DFT results

Q: What does rev-vdW-DF2 give for the reaction CH3C(CH3)CHC(CH3)CH3* → Hdmpd* + H* on Ru(10-15) (Hdmpd: 2,4-dimethyl-1,3-pentadiene)?
A: The C-H bond length in the transition state (breaking bond) is 1.46 angstrom, the absolute value of the transition-state imaginary frequency, frozen slab is 781 1/cm, the net QTAIM charge on the adsorbate in the transition state is -0.25 e and the ZPE correction to E_a,fwd is -0.14 eV.